DFT results

one-shot HSE06 on r2SCAN+rVV10 orbitals and geometries run on unsupported ultrathin film of rutile-phase TiO2 (P42/mnm) consisting of 6 cation planes parallel to (110), Ga-doped on Ti sites in a 2×1 cell, 2 Ga and 1 O vacancy per 38 Å² cell, bare, dopants in the outermost cation layer (remark: the same calculation in r2SCAN+rVV10 missed its lab check) finished: Ga segregation energy from the middle of the slab, negative values favourable = -0.294 eV per Ga